At the DFT-PBE level, Cu6SnSb in Pmm2 (+3% uniaxial strain along [001]) shows an average DOS within approximately ±0.2 eV of the Fermi level of 0.233 states/eV per atom and a uniaxial stress σ (positive in tension) of 2.050 GPa. At the DFT-r2SCAN level, RhIrO₄ in Cmmm, orthorhombic (+0.8% strain applied along the [001] axis) shows an average DOS within approximately ±0.2 eV of the Fermi level of 0.498 states/eV per atom. At the DFT (LDA) level, RuSi₂ in Fm-3m, cubic shows an average DOS within approximately ±0.2 eV of the Fermi level of 0.737 states/eV per atom and a ⟨vF⟩ of 5.629 10⁵ m/s. According to DFT-PBE, PbLaTi2O6 in R32 has an average DOS within approximately ±0.2 eV of the Fermi level of 0.290 states/eV per atom. At the DFT (LDA) level, GaAsS2Se2 in Pm shows an average DOS within approximately ±0.2 eV of the Fermi level of 0.512 states/eV per atom. At the PBE+D3(BJ) level, Hg₂PCl in R3m, rhombohedral shows an average DOS within approximately ±0.2 eV of the Fermi level of 0.160 states/eV per atom and a ⟨vF⟩ of 3.668 10⁵ m/s. At the DFT-PBEsol level, CuSiC in F-43m, cubic shows an average DOS within approximately ±0.2 eV of the Fermi level of 0.491 states/eV per atom and a ⟨vF⟩ of 6.244 10⁵ m/s. At the DFT-PBEsol level, PbSiCSn in P3m1 shows an average DOS within approximately ±0.2 eV of the Fermi level of 0.313 states/eV per atom and a ⟨vF⟩ of 7.713 10⁵ m/s. At the DFT-PBE level, TiAg in Pm-3m, cubic (in the MgAg lattice) shows an average DOS within approximately ±0.2 eV of the Fermi level of 0.928 states/eV per atom, a ⟨vF⟩ of 2.837 10⁵ m/s, a spin polarization near EF of 11.15 % and a maximum spin magnetic moment on a single atom of 0.673 μ_B. According to DFT-PBEsol, MnCoNiAl in P4mm, tetragonal has an average DOS within approximately ±0.2 eV of the Fermi level of 0.510 states/eV per atom, a spin polarization near EF of 35.00 % and a maximum spin magnetic moment on a single atom of 3.027 μ_B. According to DFT-PBE, Ti2Cd in I4/mmm has an average DOS within approximately ±0.2 eV of the Fermi level of 0.629 states/eV per atom and a ⟨vF⟩ of 2.765 10⁵ m/s. At the DFT-PBE level, SrZrPt₂Ga₂ in Imm2, orthorhombic (P = 0.5 GPa) shows an average DOS within approximately ±0.2 eV of the Fermi level of 0.590 states/eV per atom. According to TPSS, alpha-tin has an average DOS within approximately ±0.2 eV of the Fermi level of 0.065 states/eV per atom. At the DFT-PBEsol level, HfNi₂Si₂ in I4/mmm, tetragonal (biaxially strained by +0.8% in the (001) plane) shows an average DOS within approximately ±0.2 eV of the Fermi level of 0.518 states/eV per atom. At the PW91 level, a 2D sheet of TaMo₂S₄TeSe shows an average DOS within approximately ±0.2 eV of the Fermi level of 0.372 states/eV per atom. At the DFT (LDA) level, ordered Zr₀.₅Ti₀.₅Si₀.₅Ge₀.₅ in Pm, monoclinic shows an average DOS within approximately ±0.2 eV of the Fermi level of 0.272 states/eV per atom. According to DFT (LDA), FeCoPtNi in Pmmm, orthorhombic (uniaxial strain ∥ [010]: +2%, transverse dimensions constant) has an average DOS within approximately ±0.2 eV of the Fermi level of 0.754 states/eV per atom, a spin polarization near EF of -37.70 %, a maximum spin magnetic moment on a single atom of 2.842 μ_B, a total energy per atom referenced to zero strain of 4.548 meV per atom and a uniaxial stress σ (positive in tension) of 6.369 GPa. According to DFT-PBEsol, VMoN2 in R-3m (on the lattice of ZrMoN2) has an average DOS within approximately ±0.2 eV of the Fermi level of 1.015 states/eV per atom, a ⟨vF⟩ of 2.783 10⁵ m/s, a spin polarization near EF of 46.24 % and a maximum spin magnetic moment on a single atom of 1.485 μ_B. According to PBE+D3(BJ), Ti₃Se₄Te₂ in P-3m1, trigonal has an average DOS within approximately ±0.2 eV of the Fermi level of 0.394 states/eV per atom. According to DFT-PBE, TiNbCo₆ in P4/mmm, tetragonal has an average DOS within approximately ±0.2 eV of the Fermi level of 1.040 states/eV per atom. At the DFT (LDA) level, MnCoS2 in R-3m (+2% uniaxial strain along [0001], other dimensions held) shows an average DOS within approximately ±0.2 eV of the Fermi level of 0.794 states/eV per atom, a ⟨vF⟩ of 2.828 10⁵ m/s, a spin polarization near EF of -48.31 % and a maximum spin magnetic moment on a single atom of 3.715 μ_B. According to WC, ordered Si₀.₅Ge₀.₅ in P6₃/mmc, hexagonal has an average DOS within approximately ±0.2 eV of the Fermi level of 0.363 states/eV per atom and a ⟨vF⟩ of 11.17 10⁵ m/s. According to rev-vdW-DF2, InAgO in P4/mmm, tetragonal has an average DOS within approximately ±0.2 eV of the Fermi level of 0.179 states/eV per atom, a ⟨vF⟩ of 6.440 10⁵ m/s, an elastic stiffness coefficient c11 of 82.80 GPa, an elastic stiffness coefficient c12 of 68.81 GPa, an elastic stiffness coefficient c13 of 48.46 GPa and an elastic stiffness coefficient c33 of 187.0 GPa. According to DFT-PBEsol, WN (tungsten mononitride) in P6₃mc, hexagonal (biaxially strained by -2.4% in the (0001) plane) has an average DOS within approximately ±0.2 eV of the Fermi level of 0.615 states/eV per atom, a ⟨vF⟩ of 4.287 10⁵ m/s, a total energy per atom referenced to zero strain of 20.95 meV per atom and an average of the two in-plane principal stresses (tension taken as positive) of -12.50 GPa. According to DFT-PBE, a 2D sheet of Mn₂VSbTe₅ has an average DOS within approximately ±0.2 eV of the Fermi level of 0.630 states/eV per atom, a spin polarization near EF of 56.53 % and a maximum spin magnetic moment on a single atom of 3.966 μ_B. According to PW91, CrBiMoSb₃ in Pm, monoclinic (-1.2% strain applied along the [100] axis) has an average DOS within approximately ±0.2 eV of the Fermi level of 0.416 states/eV per atom, a spin polarization near EF of -33.63 % and a maximum spin magnetic moment on a single atom of 3.540 μ_B. At the DFT-r2SCAN level, WOsP₄ in Cm, monoclinic shows an average DOS within approximately ±0.2 eV of the Fermi level of 0.144 states/eV per atom. At the DFT-PBEsol level, CoNiCuAl₃ in Amm2, orthorhombic (+1.5% shear deformation between [100] and [001]) shows an average DOS within approximately ±0.2 eV of the Fermi level of 0.440 states/eV per atom, a total energy per atom referenced to zero strain of 1.017 meV per atom and a shear component of the stress tensor of 1.845 GPa. According to DFT-r2SCAN, ordered Zr₀.₅Ti₀.₅N in C2/m, monoclinic has an average DOS within approximately ±0.2 eV of the Fermi level of 0.399 states/eV per atom. According to DFT-r2SCAN, SnSi7 in P3m1 has an average DOS within approximately ±0.2 eV of the Fermi level of 0.065 states/eV per atom. At the DFT-PBEsol level, Mn₃Co₂Al₃ in P-6m2, hexagonal (in the Mn₃Ir₂Al₃ lattice) shows an average DOS within approximately ±0.2 eV of the Fermi level of 0.539 states/eV per atom, a spin polarization near EF of 22.99 % and a maximum spin magnetic moment on a single atom of 3.288 μ_B. According to DFT-PBE, rock-salt indium nitride (remark: doubtful) has an average DOS within approximately ±0.2 eV of the Fermi level of 0.015 states/eV per atom.